Calculated properties

Calculations on a ZrSSe (S-Zr-Se from the bottom) on PtSe2 bilayer in AbC AbC stacking (sites lettered from the bottom, anions in capitals, strained to a common lattice) with optB86b-vdW (remark: not checked against measurements) yield an electrostatic potential step (vacuum above minus below) of -9.5 mV, an interlayer shear mode of rigid layers of 18.8 cm-1 and an interlayer breathing mode of rigid layers of 31.2 cm-1. With RPBE-D3(0) on r2SCAN+rVV10 geometries, we obtain for an isolated H2 molecule on unsupported graphene with a V_10 pore (two fused hexagons removed) terminated by 8 H atoms, one per edge atom (remark: r2SCAN+rVV10 missed its lab check on the few such cases measured; partly strain, at r2SCAN+rVV10's lattice constant; this method shows no barrier at that structure) a barrier to pass through the sheet from its physisorption well of -0.013 eV. With optB88-vdW//rev-vdW-DF2, we obtain for the reaction Ni(dmap)* + H* → Ni* + Hdmap* on Al-terminated NiAl(100) (Hdmap: 1-dimethylamino-2-propanol, dmap: 1-dimethylamino-2-propoxide) (remark: this method puts whole depositions too far uphill) a reaction energy (each species adsorbed separately) of 1.86 eV. Calculations on the reaction La* + 3 Cl* + 3 Hacnac(g) → La vacancy + La(acnac)3(g) + 3 HCl(g) (acnac = 4-iminopent-2-en-2-olate) at a top La atom (originally bonded to 8 Cl) on (10-10)-oriented LaCl3 surface (1.96 nm² cell) with RPBE//r2SCAN+rVV10 (remark: r2SCAN+rVV10 missed its lab check on which materials etch) yield an overall reaction energy per atom removed of 3.09 eV. With r2SCAN ΔSCF on HSE06 geometries, we obtain for a Hf atom (bonded to 6 O at 2.11 to 2.23 Å and 1 F at 2.11 Å; bonded to the added F; 5.2 Å into the amorphous HfO2 from the interface) at an O vacancy with added F (charge +1; 5.5 Å into the amorphous HfO2 from the interface) in a stack of amorphous HfO2 on amorphous In2O3 (remark: atoms' shifts narrowly missed their lab check; one small model of the interface; the frozen core made Hf's shifts 21% too large in test molecules) a core-level Hf 4f binding-energy shift (relative to the same atom without the defect) of 0.57 eV. Calculations on layered hexagonal (held flat) AlN with P on 8.33% of the anion sites (stress-free, Al48P4N44 cell) with DFT-LDA (remark: the same calculation in HSE06 missed its lab check) yield a computed band gap (counting any defect levels) of 2.7 eV. Calculations on a surface Co atom (bonded to 9 Co, and to 2 C of the adsorbate; 0.3 Å above the adsorbate-free surface's top heavy atom) beside the adsorbed product of the step W(CO)5* → W(CO)4* + CO* (earlier: W(CO)6 dissociates at its bond to CO) on uncovered (0001) face of cobalt (coverage 1.19 per nm²) with PBEsol ΔSCF on r2SCAN+rVV10 geometries (remark: its lab check passed, but had no case like this; its calibration, in a metal, may not carry over; the product may have lower forms; about the mean of a spin-split line) yield a core-level Co 2p3/2 binding energy (from the Fermi level, calibrated to one measured line) of 778.69 eV. With DD-RSH-CAM, we obtain for a Ni-on-Zn substitution in ZnMgSe2 [P-4m2] (an ordered alloy) a distance from the Ni atom to its nearest neighbour, Se (charge 0) of 2.48 Å and a displacement of the Ni atom from the lattice site (charge 0) of 0.10 Å. With optB88-vdW//rev-vdW-DF2, we obtain for CH3N(ads) → CH3(ads) + N(ads) on Al/Cu-terminated η2-CuAl(001) in the b < c < a axis setting (remark: not checked against measurements) a reaction energy (each species adsorbed separately) of -0.23 eV. With DD-r2SCAN, we obtain for Ge on Si's site next to interstitial F in diamond cubic Si [Fd-3m] (net spin 1 μB at charge 0 and 0 μB at charge -1, in a metastable form at charge -1) (remark: one charge is never the lowest (negative U); it has rearranged away from the named sites; the pair isn't bound at some charges; one charge would lose its carrier to a band) a mass-weighted displacement ΔQ between the charge states (0/-1) of 2.34 amu^½ Å and a largest displacement of an atom between the charge states (0/-1) of 0.26 Å. Calculations on the gas-phase oxidative addition Rh(C2H4)2(acac) + CH3CH2I -> Rh(C2H4)2(C2H5)(acac)I (acac = acetylacetonate) (acac: acetylacetonate) with ωB97M-V//ωB97X-D3(BJ) (remark: this method missed its lab check on transition metals' reaction enthalpies) yield a reaction enthalpy at 298 K of -15.2 kJ/mol, a Gibbs energy of reaction at 100 °C and 1 bar of 49.8 kJ/mol, a Gibbs energy of reaction at 200 °C and 1 bar of 67.3 kJ/mol, a Gibbs energy of reaction at 300 °C and 1 bar of 84.5 kJ/mol and a Gibbs energy of reaction at 400 °C and 1 bar of 101.6 kJ/mol. With HSE06 on r2SCAN geometries, we obtain for GaAlAs2 (P-4m2) with Te on 3.12% of the As sites (6.8×10²⁰ cm⁻³) (ordered alloy, periodic array of neutral dopants, at the undoped r2SCAN lattice, no spin-orbit coupling) (remark: this method missed its lab check) a computed change in the band gap on doping (between the host-like band edges) of -0.004 eV. Calculations on the conversion of surface-bound H2O to surface-bound OH and one H adatom on Mo(110) with acac preadsorbed at an areal density of 2.3 nm⁻² (1.75 nm² cell, acac: acetylacetonate) with harmonic transition-state theory on optB88-vdW//rev-vdW-DF2 (remark: the same calculation in rev-vdW-DF2 missed its lab check on clean surfaces' barriers; the layer has a lower arrangement that the search missed; the barrier may be too high, as the path starts above the reactants' lowest state) yield a log10 of the forward rate constant in s⁻¹ (200 °C) of 5.9, a log10 of the forward rate constant in s⁻¹ (300 °C) of 7.2 and a log10 of the forward rate constant in s⁻¹ (400 °C) of 8.1. With RPBE on r2SCAN geometries, we obtain for Fe migration by the vacancy mechanism in ZrSi2 [Cmcm] (on Zr's site, paired with a vacancy of Zr, axes c < a < b) (remark: the same calculation in r2SCAN missed its lab check; may not be converged with the cell's size) an activation energy of diffusion at a fixed vacancy concentration of 2.74 eV. With r2SCAN ΔSCF on r2SCAN+rVV10 geometries, we obtain for a Hf atom (bonded to O and 11 C, and to O of the surface) of intact adsorbed Hf(MeCp)2Me(OMe) on Ru(0001), with a quarter layer of O in hcp hollows (2×2) (coverage 0.57 per nm²) (remark: its lab check passed, but had no case like this; its calibration, in a metal, may not carry over; at best metastable, as a reacted form is lower; less sure for a transition metal in a compound) a core-level Hf 4f7/2 binding energy (from the Fermi level, calibrated to one measured line) of 15.89 eV. With ωB97M-V/SMD//B3LYP-D4, we obtain for the aqueous cleavage of the Si-Si bond of SiHF2-SiH3 (a cluster model of silicon) by acid hydrolysis with H3O⁺ (3 further explicit waters, etchant at 1 mol/L, associative path) (remark: this method missed its lab check; the change with temperature is unreliable; probably too high, as the hydronium must stay beside the bond) a Gibbs energy barrier at 80 °C (largest rise from the reactants or any minimum reached first) of 162.3 kJ/mol, a log10 of the Eyring rate per bond in s⁻¹ (80 °C, 1 mol/L of etchant) of -11.1, a Gibbs energy barrier at 160 °C (largest rise from the reactants or any minimum reached first) of 179.0 kJ/mol and a log10 of the Eyring rate per bond in s⁻¹ (160 °C, 1 mol/L of etchant) of -8.6. Calculations on a Zn atom (bonded to 5 O at 2.01 to 2.23 Å) in amorphous In-Ga-Zn-O (In:Ga:Zn = 5:1:3) (defect-free, quenched sample 5) with r2SCAN with semicore states (remark: such values missed their lab check; a learned potential made the glass) yield a quadrupole coupling C_Q of ⁶⁷Zn of 9.0 MHz. Calculations on the reaction La(NH2)2* + F* + NH3(g) → La(NH2)3* + HF(g) at a top La atom (originally bonded to 9 F) on (0001)-oriented LaF3 surface (1.33 nm² cell) with RPBE//r2SCAN+rVV10 (remark: not checked against measurements; a state may be metastable) yield a reaction energy of the ligand's uptake of 1.85 eV. Calculations on an O atom (bonded to 4 In; 2.73 Å from the defect) at an O vacancy (charge +2; the missing O was bonded to 3 In; nearest metals In at 2.2 Å, In at 2.4 Å, In at 2.6 Å, In at 3.0 Å and In at 3.4 Å) in In2O3 in the amorphous state with LAK on r2SCAN geometries (remark: such values missed their lab check; a learned potential made the glass) yield a quadrupole coupling C_Q of ¹⁷O of 1.61 MHz. Calculations on a threefold-coordinated Si atom with one dangling bond and three Si neighbours, near the interface between HfO2 and Si(001) (0.6 Å into the Si from interface 1, the upper (001) face of Si against HfO2, total charge 0, reaction: Si• + NH3 → Si-NH2 + H) with r2SCAN meta-GGA (remark: one path at one site in one model; the bonds that change differ from those named; the released atom ends up bonded, not free; the products have a lower arrangement; not checked against measurements) yield an energy of the final state relative to the neutral dangling bond alone and NH3 in the gas of 0.58 eV. Calculations on Ga on Si's site next to interstitial H in 4H-SiC [P63mc] (4H polytype, charge 0, on the Si site with 4 C at 1.89 to 1.90 Å, atom: C with 1 H at 1.10 Å and 3 Si at 1.87 to 1.89 Å, 1.1 Å from the defect) with r2SCAN ΔSCF (remark: such values missed their lab check) yield an initial-state part of the C 1s shift (relative to the same site in the perfect crystal) of 0.50 eV and a final-state (screening) part of the C 1s shift (relative to the same site in the perfect crystal) of 0.06 eV. Calculations on the recoil ejection of HfF from the surface of fluorinated monoclinic HfO2(001), with 7.6 bridging F per nm², then modified (added HF: 0.9 per nm²) (kick along the outward normal to the group HfF as a whole, which has 4 Hf-O and 2 Hf-F bonds to the surface and whose Hf lies 1.74 Å below the highest atom, 1.06 nm² cell at 0 K, one trajectory after a recoil of 14.12 eV, the departing fragment being the kicked atoms with any ligands that hung on them, less any that have broken away) with r2SCAN molecular dynamics (remark: may be off, as the trajectory didn't conserve energy well) yield a kinetic energy of the departing fragment along the normal (at 155.8 fs) of 1.90 eV, a kinetic energy of the departing fragment along the normal (at 193.3 fs) of 2.04 eV, a kinetic energy of the departing fragment along the normal (at 226.3 fs) of 2.36 eV, a kinetic energy of the departing fragment along the normal (at 259.3 fs) of 2.27 eV, a kinetic energy of the departing fragment along the normal (at 295.3 fs) of 1.71 eV and a kinetic energy of the departing fragment along the normal (at 337.29 fs) of 1.19 eV. Calculations on decomposition of SiH3CH3* to CH3* + SiH3* on t-MoSi2(112) with Si termination and a precoverage of 4.0 PF3/nm² (1.24 nm² cell) with harmonic transition-state theory on rev-vdW-DF2 (remark: this method missed its lab check on clean surfaces' barriers; the layer has a lower arrangement that the search missed; counts from the reactant's rearranged layer; the top may be too high, as its layer is in a higher form than the reactant's; the search may have missed a lower arrangement of the layer; only an estimate, as no saddle converged) yield a log10 of the reaction probability per collision from the gas (300 °C, if the layer doesn't block it) of -17.9. With HSE06+rVV10 on r2SCAN+rVV10 geometries, we obtain for Sr/h-BN free-standing monolayer with a pentagon-heptagon grain boundary, tilt angle 21.8°, homoelemental N-N bonds (one Sr atom) (remark: the same calculation in r2SCAN+rVV10 missed its lab check) a binding energy (at its deepest site, against the free atom, positive if bound) of 1.54 eV, an energy relative to the free atom (at the transition state for passing through) of 3.87 eV, an energy relative to an adatom on the pristine sheet (at its deepest site) of -1.31 eV and an energy relative to an adatom on the pristine sheet (at the transition state for passing through) of 4.10 eV. With HSE06 hybrid DFT, we obtain for a Si dangling bond (backed by three N) with the Si replaced by Sb, near the interface of Si3N4 on the polar faces of GaN (5.1 Å into the amorphous Si3N4 from interface 2, the N face, (000-1), of GaN against Si3N4) (remark: one site in one model; shallow levels aren't counted; the carrier is trapped on other atoms nearby) a stable charge with the Fermi level at the VBM of GaN of 2 e and a stable charge with the Fermi level at the CBM of GaN of -1 e. With HSE06 hybrid DFT, we obtain for the V_N + 2H defect close to the Al2O3/Al0.25Ga0.75N(0001) interface (1.5 Å into the Al0.25Ga0.75N from interface 1, the Ga face, (0001), of Al0.25Ga0.75N against Al2O3) (remark: one site in one model; the defect moves or rebonds away from this site; includes a wider rearrangement of the stack; an unsure charge correction; its depth differs with its charge; not checked against measurements) a binding energy (positive if bound) relative to 2 free H atoms (charge +2 before and after) of 3.47 eV. With HSE06 hybrid DFT, we obtain for interstitial O near the interface of SiO2 on the polar faces of 4H-SiC (0.3 Å into the 4H-SiC from interface 1, the Si face, (0001), of 4H-SiC against SiO2, bonded to 1 C + 1 Si at charge 0, bonded to 2 Si at charge -2) (remark: one site in one model; shallow levels aren't counted; the defect moves or rebonds away from this site; its depth differs with its charge) a stable charge with the Fermi level at the VBM of 4H-SiC of 0.00 e and a stable charge with the Fermi level at the CBM of 4H-SiC of -2 e. With r2SCAN meta-GGA, we obtain for a Ga atom (bonded to 4 O; 3.24 Å from the defect) at an O vacancy (charge +2; the missing O was bonded to 2 Ga and 1 Zn; nearest metals Ga at 2.0 Å, Zn at 2.5 Å, Zn at 3.1 Å, Ga at 3.2 Å and Zn at 3.4 Å) in amorphous In-Ga-Zn-O (In:Ga:Zn = 1:3:6) (remark: not checked against measurements; a learned potential made the glass; includes a lasting rearrangement of the glass; without the cell's charged background, about 0.2 eV higher per unit of positive charge; with the core hole its sign may differ) an initial-state Ga 1s binding-energy shift (relative to its element's mean in the defect-free film) of 0.35 eV and an initial-state Ga 1s binding-energy shift (relative to the same atom without the defect) of 0.28 eV. With DFT-LDA, we obtain for polar orthorhombic Hf0.5Zr0.5O2 whose cation sites are 3.12% La and 3.12% Gd, with 1.56% of the O sites vacant to compensate (stress-free, one quasi-random Hf15Zr15LaGdO63 cell, uniform polarization reversal with oxygen crossing the cation planes, through Pbcm) (remark: the same calculation in r2SCAN+rVV10 missed its lab check; real films switch at far lower fields) an intrinsic coercive field from the path's steepest slope (forward) of 16.9 MV/cm and an intrinsic coercive field from the path's steepest slope (backward) of 17.6 MV/cm. With DD-r2SCAN, we obtain for a pair made of the H interstitial and a Mg-on-Sc substitution in cubic scandium oxide (in its lowest form at each charge) (remark: not checked against measurements) a relaxation volume (charge 0) of -0.3 Å³, a slope of the formation energy with tensile biaxial strain in the (001) plane (charge 0, minimum over orientations) of -26 meV/%, a slope of the formation energy with tensile biaxial strain in the (001) plane (charge 0, maximum over orientations) of 49 meV/%, a slope of the formation energy with tensile strain under uniaxial stress along [110] (charge 0, minimum over orientations) of -17 meV/% and a slope of the formation energy with tensile strain under uniaxial stress along [110] (charge 0, maximum over orientations) of 39 meV/%. Calculations on the gas-phase dissociative ionization e⁻ + PtHMe(cod) → PtHMe + cod⁺ + 2 e⁻ (cod: 1,5-cyclooctadiene) with ωB97M-V//ωB97X-D3(BJ) (remark: not checked against measurements) yield a thermochemical threshold energy at 0 K of 11.13 eV. Calculations on the Mn interstitial in Al7GaN8 [Cm] (an ordered alloy) with DD-RSH-CAM (remark: a lower state may be missing; less sure for a partly filled d or f shell; this method missed its lab check) yield a transition level above valence band (+3/+2) of 0.48 eV, a transition level below conduction band (+3/+2) of 5.51 eV, a transition level above valence band (+2/+1) of 4.37 eV, a transition level below conduction band (+2/+1) of 1.61 eV, a transition level above valence band (+1/0) of 4.94 eV and a transition level below conduction band (+1/0) of 1.04 eV.